Calculated properties

amorphous SiO₂ surface bearing 4.1 OH groups per nm², reaction O-H* + AlMe2(OiPr) → O-AlMe(OiPr)* + CH4 (AlMe2(OiPr) = isopropoxodimethylaluminium) at a full inhibitor layer of bis(dimethylamino)dimethylsilane (bound by SiMe2(NMe2)2 + H* → SiC4H12N* + C2H7N; 2.1 per nm²), less one molecule per cell,, 1.45 nm² surface unit cell by r²SCAN+rVV10 (remark: not checked against measurements; one patch of a glass that a learned potential made; the reference layer relaxed to a lower form; the slab has a lower form) → saddle-point energy relative to the isolated reactants -0.46 eV, activation barrier relative to the adsorbed state 1.16 eV, change in transition-state energy due to the inhibitor (inhibited − uninhibited, most favorable site on each) 0.76 eV, ΔE, separated reactants → adsorbed products -1.91 eV, overall energy change of reaction from isolated reactants to isolated products -1.78 eV